InGaTe2, 2D sheet by GGA-PBEsol -> mean 2D Young's modulus 49.03 N/m
Sn2ZrPtTe2S2Se4, 2D sheet by SevenNet-0 (machine-learned potential) -> mean 2D Young's modulus 26.24 N/m, E_mix (reference: SnPtTeSSe2 and SnZrTeSSe2 sheets of the same type) 9.080 meV/atom
ScBiSb2Te6, 2D sheet by GGA-PBEsol -> mean 2D Young's modulus 52.99 N/m, E_mix (reference: BiSbTe3 and ScSbTe3 sheets of the same type) -0.077 meV/atom
Al3GaTeSeS2, sheet by r²SCAN -> mean 2D Young's modulus 78.27 N/m, E_mix (reference: Ga4TeSeS2 and Al4TeSeS2 sheets of the same type) -31.96 meV/atom
Si5C3, sheet by GGA-PBEsol -> mean 2D Young's modulus 124.5 N/m
Mg3Br5Cl, sheet by PET-MAD-S 1.6 (machine-learned potential) -> mean 2D Young's modulus 35.07 N/m
Bi2Sb2Se3Te3, 2D sheet by GGA-PBEsol -> mean 2D Young's modulus 56.23 N/m
WSeTe, 2D sheet by PET-OMat-S (machine-learned potential) -> mean 2D Young's modulus 90.70 N/m
AlP (aluminum phosphide), 2D sheet by PBE+D3 -> mean 2D Young's modulus 57.74 N/m
Hf3SeS5, 2D sheet by PET-MAD-S 1.6 (machine-learned potential) -> mean 2D Young's modulus 69.82 N/m
Si3GeC4, 2D sheet by PET-MAD-S 1.6 (machine-learned potential) -> mean 2D Young's modulus 156.7 N/m
AlB2N3, 2D sheet by SevenNet-l3i5 (machine-learned potential) -> mean 2D Young's modulus 155.2 N/m
ZnAl2P2I2, sheet by GGA-PBE -> mean 2D Young's modulus 21.67 N/m
Al2Ga2TeSeS2, 2D sheet by r²SCAN -> mean 2D Young's modulus 74.59 N/m, E_mix (reference: Ga4TeSeS2 and Al4TeSeS2 sheets of the same type) -27.95 meV/atom
Sn3SiS4Se4, 2D sheet by PET-MAD-S 1.6+D3(BJ) (machine-learned potential) -> mean 2D Young's modulus 66.65 N/m
SnS2 (tin disulfide), 2D sheet by GGA-PBE -> mean 2D Young's modulus 65.33 N/m
MgCl2 (magnesium chloride), 2D sheet by r²SCAN -> mean 2D Young's modulus 33.92 N/m
Mo2SeSTe2, sheet by r2SCAN+rVV10 -> mean 2D Young's modulus 103.5 N/m
SnGeC2, sheet by SevenNet-0 (machine-learned potential) -> mean 2D Young's modulus 80.78 N/m
AlB3N4, 2D sheet by GGA-PBEsol -> mean 2D Young's modulus 183.3 N/m
NbS2 (niobium disulfide), 2D sheet by optB88-vdW -> mean 2D Young's modulus 88.00 N/m
ZrSn2S6, 2D sheet by GGA-PBEsol -> mean 2D Young's modulus 56.10 N/m
Ga2SSe, 2D sheet by GGA-PBE -> mean 2D Young's modulus 70.65 N/m
MgBr2 (magnesium bromide), 2D sheet by r²SCAN -> mean 2D Young's modulus 30.20 N/m